First-principles data

Calculations on an Al atom (bonded to 3 Cl, and to 3 O of the surface) of intact adsorbed AlCl3 on clean α-Al2O3(0001) surface (adsorbed at a surface density of 0.73 × 10¹⁴ per cm²) with r2SCAN+rVV10 yield an Al-Cl bond distance of 2.39 Å, a distance from Al to the nearest surface O atom of 1.87 Å, a longest adsorbate–surface Al–O bond of 1.88 Å and a height along the surface normal, measured from the adsorbate-free slab's topmost heavy atom of 1.1 Å.